DFT results

PBEsol on r2SCAN geometries gives Si on Hf's site (2.9 Å into the monoclinic HfO2(001) from the electrode's outer plane; nearest its centre are Si at 0.0 Å, O at 1.6 Å and O at 1.6 Å) in a stack of monoclinic HfO2(001) sandwiched between Ti3AlC(001) electrodes (remark: atoms' shifts narrowly missed their lab check; one small model of the interface; the stack's own moments are left out) an initial-state O 1s core-level shift (CLS) in binding energy due to the defect for a single atom at 3.2 Å from its centre (higher in value of 2 inequivalent sites there) of -0.02 eV, a defect-induced initial-state Hf 4f core-level shift for one atom 3.3 Å from the defect center of 0.09 eV, a defect-induced initial-state Ti 2p core-level shift for one atom 3.4 Å from the defect center of 0.23 eV, a defect-induced initial-state Hf 4f core-level shift for one atom 3.4 Å from the defect center of 0.07 eV, a defect-induced initial-state Ti 2p core-level shift for one atom 3.5 Å from the defect center of -0.07 eV and a defect-induced initial-state Hf 4f core-level shift for one atom 3.5 Å from the defect center of 0.03 eV.
harmonic transition-state theory on rev-vdW-DF2 gives the reaction Ru(cymene)(tmm)* → Ru(cymene)* + tmm* on Ru(0001) precovered with 7.5 O per nm² (1.59 nm² cell, cymene: p-cymene, tmm: trimethylenemethane) (remark: this method missed its lab check on clean surfaces' barriers; any barrier to entering the layer is left out; only an estimate, as no saddle converged; may be too fast, as any rise to the separated fragments isn't counted) a log10 of the reactive sticking coefficient at 300 °C, neglecting site blocking by the layer of 0.0.
r²SCAN predicts that the 13 O atoms (those within 4 Å of the defect) at interstitial H (charge -1; as H on metal; nearest metals Zn at 1.6 Å, Zn at 1.7 Å, Zn at 2.7 Å, Zn at 2.9 Å and Zn at 3.0 Å) in a-GaZnO (Ga:Zn = 1:5) (remark: not checked against measurements; a learned potential made the glass; usually not the lowest form at this charge; includes a lasting rearrangement of the glass; without the cell's charged background, about 0.2 eV higher per unit of positive charge) has an average initial-state O 1s BE shift vs. the same atoms in the defect-free cell of -0.14 eV.
rev-vdW-DF2 gives the reaction Al(dmap)Cl2* → Al(dmap)Cl* + Cl* on Al-terminated Ni2Al3(10-11) (dmap: 1-dimethylamino-2-propoxide) (remark: this method missed its lab check) an activation barrier relative to the adsorbed reactant of 0.05 eV and a transition-state energy referenced to the vapor-phase reactant of -2.05 eV.
r²SCAN predicts that a Ga atom (bonded to 4 O at 1.82 to 1.85 Å) (the higher in coupling of 2 such) in amorphous In-Ga-Zn oxide (In:Ga:Zn = 1:4:1) (defect-free, quenched sample 4) (remark: such values missed their lab check; a learned potential made the glass) has a ⁷¹Ga quadrupole coupling constant (C_Q) of 13.2 MHz and a η (EFG) of 0.79.
PBEsol on r2SCAN+rVV10 geometries gives a free-standing (011) film of 8 cation layers cut from polar orthorhombic (Pca21) Hf0.5Zr0.5O2 (polar axis c, Hf and Zr in alternate planes, with 1 × (OH⁻ added on the positive face and H⁺ added on the negative face) per 37 Å² cell) (remark: not checked against measurements; the bare film is only metastable) a formation energy per pair of surface charges from the clean film and H2O (negative when energetically favoured) of -2.638 eV.
r2SCAN+rVV10 predicts that initially clean beta-Si3N4(10-10) after adsorption of 1.5 × 10¹⁴ HBr molecules/cm² (periodic surface cell, 1.32 nm² in area) (remark: a rebuilt layer, which a real surface needn't reach) has a change in vacuum level on surface modification, aligned to the potential in the slab interior of -0.45 eV.
PBEsol ΔSCF on r2SCAN+rVV10 geometries gives a C atom (in a molecule with no bond to the surface; bonded to N and 2 C; C-N 1.36 Å, C-C 1.40 to 1.41 Å) of intact adsorbed benzotriazole on hydroxylated α-Al2O3 (0001) facet with bridge-bonded OH at a surface concentration of 15.3/nm² (surface concentration Γ = 0.73 nm⁻²) (remark: not checked against measurements) a core-level C 1s binding-energy shift (relative to C bonded to N and 2 C in gaseous benzotriazole, 1.36, 1.39 and 1.41 Å from its heavy neighbours) of -1.36 eV.
HSE06 ΔSCF on r2SCAN+rVV10 geometries predicts that a Cl atom (bonded to Ta, and to Ti of the surface; one of 2 alike) of intact adsorbed TaCl5 on pristine anatase TiO2(101) (surface concentration Γ = 0.86 nm⁻²) (remark: its lab check passed, but had no case like this) has a Cl 2p3/2 core-level binding energy (CLBE, from the surface's pre-adsorption vacuum level, aligned to one measured peak) of 204.06 eV.
RPBE on rescaled r2SCAN geometries predicts that decohesion between adjacent (210) planes in Mo in Im-3m, #229 (for a stepped cleave in a cell measuring 3.15 by 14.09 Å) (remark: not checked against measurements; may be of another magnetic state) has a relaxed cleavage energy (sum over both faces, most stable structure found in r2SCAN) of 5.82 J m⁻².
HSE06 on r2SCAN geometries predicts that an O atom (bonded to 3 Ga; 2.83 Å from the defect) at interstitial H (charge +1; as a hydroxyl; nearest metals Ga at 2.3 Å, Ga at 2.4 Å, Ga at 2.6 Å, Zn at 2.6 Å and Ga at 3.1 Å) in amorphous Ga-Zn oxide (Ga:Zn = 5:1) (remark: such values missed their lab check; a learned potential made the glass) has a ¹⁷O quadrupole coupling constant (C_Q) of 5.99 MHz.
HSE gives V_O+NH near the interface of amorphous HfO2 on amorphous In2O3 (a-In2O3 side of interface 1, d = 0.6 Å) (remark: one site in one model; a lower state of another sort isn't counted; a lower structure may be missing; the passivant doesn't stay bonded at the defect; includes a wider rearrangement of the stack; not checked against measurements) a NH binding energy E_b (free-radical reference, E_F at the a-In2O3 VBM, positive = bound) of 8.37 eV and a NH binding energy E_b (vs. free radical, positive = bound, E_F at a-In2O3 midgap) of 4.30 eV.
ωB97M-V/C-PCM//B3LYP-D4 predicts that the aqueous cleavage of the Si-O bond of Si(SiH3)3-OH (a cluster model of silicon) by water (3 further explicit waters, in pure water, associative path) (remark: this method missed its lab check) has a Gibbs energy of activation at 25 °C taken as the largest increase from the reactants or any preceding minimum of 107.9 kJ mol⁻¹ and a decadic logarithm of the Eyring–Polanyi rate per bond in s⁻¹ at 25 °C in neat water of -6.1.
PBEsol ΔSCF on r2SCAN+rVV10 geometries gives an N atom (bonded to 2 C, and to Hf of the surface) of intact adsorbed pyridine on aminated (001) surface of monoclinic HfO2 with 3.8 bridging NH2 and 3.8 bridging OH groups per nm² (surface concentration Γ = 0.95 nm⁻²) (remark: not checked against measurements; the surface is metastable, as it has a lower form) a N 1s XPS binding-energy shift relative to N bonded to 2 C in gas-phase py of -0.19 eV.
r2SCAN ΔSCF on r2SCAN+rVV10 geometries predicts that a C atom (in C12H29N3Ta; bonded to 2 H, N and C; one of 4 alike) of reacted Ta(NtBu)(NEt2)3 (split into C12H29N3Ta (on O and Zr) and C4H10N (on Zr)) on bare, unpassivated (-111) surface of the monoclinic polymorph of ZrO2 (surface concentration Γ = 0.56 nm⁻²) (remark: its lab check passed, but had no case like this; other products may be lower) has a C 1s core-level binding energy (CLBE, from the surface's pre-adsorption vacuum level, aligned to one measured peak) of 291.17 eV.
HSE predicts that a Si atom (bonded to 1 H at 1.62 Å, 1 O at 1.62 Å and 2 Si at 2.32 to 2.33 Å; bonded to the added H; 1.1 Å into the Si from the interface) at interstitial H (charge +1; 0.6 Å into the Si from the interface) in a stack of Si(110)–SiO2 interface (remark: one small model of the interface) has a silicon partial atomic charge (IAO scheme, ground state) of 0.74 e.
r2SCAN + T-matrix and Boltzmann transport predicts that barium on the indium site in GaInZnO4 in R3m, #160 (orientationally averaged, ordered configuration, 1×10²⁰ cm⁻³ defects in the -1 charge state, without scattering by free carriers) (remark: this method missed its lab check on dopants that give free carriers; the defect's scattering is probably a little low; the real, disordered material conducts heat much less well; probably a little high, from the phonon mesh) has a lattice thermal conductivity suppression (1 − κ_L/κ_L,0) at 300 K of 18 % and a defect-induced thermal resistivity at 300 K of 9.4 m K/kW.
ωB97M-V//r2SCAN+rVV10 gives the reaction MgCl2* + CH3CN(g) → MgCl2(CH3CN)* at a top Mg atom (originally bonded to 5 O) on bare MgO(100) (1.41 nm² cell) (remark: not checked against measurements; a state may be metastable) a ligand-uptake reaction energy of -0.45 eV.
r²SCAN gives an O atom (bonded to 2 In and 2 Zn; 3.53 Å from the defect) at interstitial H (charge +1; as a hydroxyl; nearest metals Zn at 2.3 Å, In at 2.5 Å, In at 2.5 Å, In at 2.7 Å and In at 2.8 Å) in a-InZnO (In:Zn = 1:3) (remark: such values missed their lab check; a learned potential made the glass) a ¹⁷O quadrupole coupling constant (C_Q) of -2.68 MHz and a η (EFG) of 0.55.
PBEsol on HSE06 geometries predicts that silicon on the aluminum site paired with zirconium on the aluminum site in 2H-AlN (charge +1, spin 1/2, about C1 symmetry, nucleus: Si with 4 N at 1.73 to 1.79 Å, part of the defect, 3.25 Å from the atom with the most spin) has a spin density integrated over the atom's Voronoi cell of 0.015 electrons.
r²SCAN predicts that an O vacancy with added OH near the interface of nitrided SiO2 on the polar faces of 4H-SiC (depth 0.9 Å in the nitrided amorphous SiO2 from interface 1 with the Si-face (0001) 4H-SiC) (remark: one site in one model; one charge is only metastable; a lower structure may be missing; the same calculation in HSE06 missed its lab check) has a +1/0 CTL referenced to the 4H-SiC VBM of 2.75 eV and a +1/-1 CTL referenced to the 4H-SiC VBM of 2.61 eV.
r²SCAN predicts that antimony on the carbon site in W2C in P-31m, #162 (lowest-energy inequivalent site, rich limits bounded by the elemental phases or spontaneous vacancy formation, competing compounds not considered) (remark: not checked against measurements) has a solution energy of Sb under W-rich conditions, relative to bulk Sb of 7.34 eV and a solution energy of Sb under C-rich conditions, relative to bulk Sb of 7.43 eV.
HSE gives magnesium on the gallium site paired with the phosphorus vacancy in zinc-blende GaP (minimum-energy configuration at every charge state) (remark: not checked against measurements) a relaxation volume ΔV_rel of the -1 charge state, Fermi energy at the valence band edge of -12.1 Å3, a defect relaxation volume in charge state -1 at E_F = E_CBM of -8.8 Å3, a minimum dE_f/dε over defect orientations for biaxial tensile strain in the (001) plane, q = -1, E_F at the VBM of 40 meV/%, a (dE_f/dε_∥)_max over orientations, (001) biaxial strain, tension positive, q = -1, E_F = E_VBM of 147 meV/%, a strain sensitivity of the defect formation energy under [110] uniaxial tensile stress, signed minimum over orientations (q = -1, Fermi level at VBM) of -10 meV/% and a max. dE_f/dε over orientations (uniaxial stress ∥ [110], tensile ε > 0, q = -1, E_F = E_VBM) of 94 meV/%.
rev-vdW-DF2 gives CH2CHCHCCH2 adsorbed on Al/Cu-terminated η2-CuAl(001) (axes b < c < a) (remark: this method missed its lab check) a chemisorption or physisorption energy (negative if bound) of -2.55 eV and a formation energy (reference species: CH4(g), H2(g)) of 4.64 eV.
rev-vdW-DF2 predicts that cyclo[CCCH2CH2CCH(O)CH2CH2]* + * → cyclo[CCCH2CH2CH(O)CCH2CH]* + H* over Ir(100) (remark: this method missed its lab check) has an activation barrier relative to the adsorbed reactant of 0.68 eV.
RPBE//rev-vdW-DF2 predicts that CH3OH* decomposition to CH3O* + H* over Rh(111) in the presence of coadsorbed ethylcyclopentadienyl (EtCp) at 1.9 nm⁻² (slab area 1.57 × 10⁻¹⁴ cm² per cell) (remark: any barrier to entering the layer is left out) has a transition-state energy referenced to the vapor-phase reactant of 1.11 eV.
PBEsol on rescaled r2SCAN geometries (VASP) predicts that manganese replacing indium at the intrinsic stacking fault on the (111) plane in InP in F-43m, #216 (defect charge of -1) (remark: not checked against measurements; uncertain by about 0.005 eV from the potential step across the fault) has a dopant segregation energy at the site closest to the fault plane, taken from the side of the polar fault with the lower dopant energy, negative values meaning segregation is favored of 0.031 eV and a minimum segregation energy over sites near the planar fault, for the side of the polar fault on which the defect has the lower energy, negative if bound to the fault of 0.008 eV.
PBEsol ΔSCF on r2SCAN+rVV10 geometries predicts that a C atom (in C4H13N2Zr; bonded to 3 H and N; C-N 1.45 Å; one of 3 alike) of the adsorbed product of the step O-Zr(NMe2)3* → O-ZrH(NMe2)2* + MeN=CH2 (earlier: Zr(NMe2)4 binds at O-H and loses NMe2 as HNMe2) on α-cristobalite SiO2(101) with 4.9 single silanols per nm² (coverage 0.61 per nm²) (remark: not checked against measurements; the product may have lower forms) has a C 1s core-level shift (CLS) vs. gas-phase Zr(NMe2)4 C bonded to 3 H and N, mean of 8 alike atoms of 0.01 eV.
optB88-vdW//rev-vdW-DF2 gives *CHCHCH → *CHCHC + *H on NiAl(100) (Al-terminated) (remark: the same calculation in rev-vdW-DF2 missed its lab check) an activation barrier relative to the adsorbed reactant of 2.07 eV.
r2SCAN+rVV10//rev-vdW-DF2 gives the reaction Ni(CH2CHCH2)(Cp)* → Ni(cyclo[CCHCHCHCH])(CH2CHCH2)* + H* on Ni/Si-terminated NiSi(111) precovered with 2.6 H per nm² (slab area 1.16 × 10⁻¹⁴ cm² per cell) (remark: the same calculation in rev-vdW-DF2 missed its lab check on clean surfaces' barriers; the layer rearranges into a higher form than its reference, and a lower one may exist; any barrier to entering the layer is left out) a transition-state energy referenced to the vapor-phase reactant of -0.38 eV.
r²SCAN predicts that an O atom (bonded to 1 Ga and 2 Zn; 2.85 Å from the defect) at an O vacancy with one H 2.9 Å away (charge -1; as H on metal; the missing O was bonded to 1 Ga and 2 Zn; the metals nearest to the vacant site are Ga at 1.5 Å, Zn at 1.7 Å, Zn at 1.8 Å, Zn at 2.7 Å and Ga at 3.3 Å) in non-crystalline In–Ga–Zn oxide with [In]:[Ga]:[Zn] = 1:3:6 (remark: such values missed their lab check; a learned potential made the glass; metals trap two of the electrons, and in HSE06 such forms are almost never as stable as charge +1) has a ¹⁷O quadrupole coupling constant (C_Q) of 4.20 MHz and a η (EFG) of 0.46.
ωB97X-D3(BJ) predicts that gaseous V(NHMe)4 (name: tetrakis(methylamido)vanadium) has a zero-point vibrational energy (ZPVE) of 5.895 eV.